Calculated properties

Crystal  Space group  System  Method  Remark  Result
Ta-Rh compound TaRh  #63  -  BEEF-vdW  -  density of states within about 0.2 eV of the Fermi level 0.779 states/eV per atom; mean Fermi velocity 3.647 10⁵ m/s
L12 TaRh3  #221  +2.4% uniaxial strain along [001]  DFT-LDA  -  density of states within about 0.2 eV of the Fermi level 0.531 states/eV per atom; mean Fermi velocity 5.349 10⁵ m/s; energy relative to the unstrained cell 8.741 meV/atom; uniaxial stress, positive in tension 8.363 GPa
Nb-Ni-Al compound NbNi4Al5  #123  -  HSE  -  density of states within about 0.2 eV of the Fermi level 0.264 states/eV per atom; shear modulus (Hill average) 80.59 GPa; Young's modulus (Hill average) 208.6 GPa; elastic constant C11 242.7 GPa; elastic constant C12 126.8 GPa; elastic constant C13 140.7 GPa
Fe-Pb compound FePb2  #136  -  BEEF-vdW  not the ground state  density of states within about 0.2 eV of the Fermi level 1.230 states/eV per atom; spin polarisation near the Fermi level -52.64 %; largest spin moment on one atom 1.990 μB
barium iron carbide (BaFe2C2)  #139  -1.5% biaxial strain in the (001) plane  GGA-PBEsol  -  density of states within about 0.2 eV of the Fermi level 0.786 states/eV per atom; energy relative to the unstrained cell 7.129 meV/atom; mean in-plane stress, positive in tension -5.183 GPa
AlB2-type MgB2  #191  -  HSE  -  density of states within about 0.2 eV of the Fermi level 0.196 states/eV per atom; mean Fermi velocity 9.235 10⁵ m/s
Sn2Au4SbBi  I4/mmm  -  GGA-PBEsol  doubtful  density of states within about 0.2 eV of the Fermi level 0.523 states/eV per atom
Ta-Au compound TaAu2  #194  -  DFT-LDA  -  density of states within about 0.2 eV of the Fermi level 0.645 states/eV per atom
BaLaZr2O6  P4/mmm  -  HSE  -  density of states within about 0.2 eV of the Fermi level 0.272 states/eV per atom
Sc2Rh6B  Fm-3m  on the lattice of Ti2Rh6B  GGA-PBEsol  -  density of states within about 0.2 eV of the Fermi level 0.551 states/eV per atom
MgTiZnGa  Pmmm  -  vdW-DF-cx  -  density of states within about 0.2 eV of the Fermi level 0.456 states/eV per atom; mean Fermi velocity 4.321 10⁵ m/s
magnesium zirconium antimonide (MgZrSb)  #129  -  DFT-LDA  -  density of states within about 0.2 eV of the Fermi level 0.269 states/eV per atom
1T-PtSe2  #164  -  LDA (VWN)+SOC  -  density of states within about 0.2 eV of the Fermi level 0.245 states/eV per atom; mean Fermi velocity 3.656 10⁵ m/s
zirconium cobalt selenide (Zr6CoSe2)  #189  -  LDA (VWN)  -  density of states within about 0.2 eV of the Fermi level 0.668 states/eV per atom
ZnAg3  Pmmm  -  HSE  -  density of states within about 0.2 eV of the Fermi level 0.213 states/eV per atom; mean Fermi velocity 13.11 10⁵ m/s
Au-Cu-Ag compound AuCu2Ag  #47  -  MN15-L  doubtful: the average over energy may be far from the value at the Fermi level itself, and can even change the other way  density of states within about 0.2 eV of the Fermi level 0.262 states/eV per atom
NbMo2Si6  C222  +1% biaxial strain in the (001) plane  r²SCAN  -  density of states within about 0.2 eV of the Fermi level 0.264 states/eV per atom; energy relative to the unstrained cell 3.663 meV/atom; mean in-plane stress, positive in tension 4.156 GPa
Y-Ir-Zn compound Y3Ir2Zn  #123  on the lattice of Y3Ir2Au  r²SCAN  doubtful  density of states within about 0.2 eV of the Fermi level 0.456 states/eV per atom
BaBiSe3  Imma  -  MS2  -  density of states within about 0.2 eV of the Fermi level 0.197 states/eV per atom
Nb4AsP3  C2  +1.5% biaxial strain in the (001) plane  r²SCAN  -  density of states within about 0.2 eV of the Fermi level 0.120 states/eV per atom; energy relative to the unstrained cell 9.418 meV/atom; mean in-plane stress, positive in tension 5.921 GPa
manganese aluminum silicide (Mn4Al3Si)  #123  +2.25% biaxial strain in the (001) plane, other dimensions held  DFT-LDA  -  density of states within about 0.2 eV of the Fermi level 0.913 states/eV per atom; spin polarisation near the Fermi level -59.04 %; largest spin moment on one atom 1.872 μB
V-Au compound V2Au  #12  -2.4% uniaxial strain along [001], other dimensions held  HSE  -  density of states within about 0.2 eV of the Fermi level 0.628 states/eV per atom; energy relative to the unstrained cell 6.259 meV/atom; uniaxial stress, positive in tension -6.159 GPa
zirconium tin selenide (ZrSn2Se6)  #148  on the lattice of TiSn2Se6  vdW-DF-cx  -  density of states within about 0.2 eV of the Fermi level 0.353 states/eV per atom
tin germanide (SnGe)  #187  -1% uniaxial strain along [0001]  WC  -  density of states within about 0.2 eV of the Fermi level 0.051 states/eV per atom